- InGa3Al2N6 (Cm): PBEsol+D3 directionally averaged hole effective mass (harmonic mean) 0.483 m_e